Simulation summary

HSE06 hybrid DFT gives VOF (P1) a V/N of 10.8 Å^3/atom.